Computed values

crystal	symmetry	case	functional	remark	result
MoSi2-type Au2Al	I4/mmm	Ge substituting for Al, 1 in 16	r2SCAN meta-GGA	-	ΔE_sub 1.62 eV
Sc4IrNiCu2	R-3m	Pt substituting for Ni, 1 in 4	HSE12s	-	density of states within about 0.4 eV of the Fermi energy 0.535 states/eV per atom
Sc2NS	P63/mmc	(11-20) surface, 5.0 Å film	optPBE-vdW	-	vacuum work function 3.12 eV
LaAu5Ga2Sn	P4/mmm	neutral Sn vacancy, 36-atom cell	AM05	-	density of states within about 0.4 eV of the Fermi energy 0.380 states/eV per atom
Ca3Pd2	R-3	neutral Ca vacancy (4-fold site), 30-atom cell	DFT (PBEsol)	-	density of states within about 0.4 eV of the Fermi energy 0.434 states/eV per atom
(11-20) YMnC2 surface	P6_3/mmc	slab thickness = 5.0 Å	HSE06 hybrid DFT	doubtful: the cells may differ in a second way, such as a distortion that only some of them made, so their differences needn't come from the stated change	vacuum work function 2.39 eV
SnLaBiPbO6	R3	-	r2SCAN meta-GGA	-	electron band mass 0.73 m_e
HfVGe	P4/nmm	-	WC	-	density of states within about 0.2 eV of the Fermi energy 0.418 states/eV per atom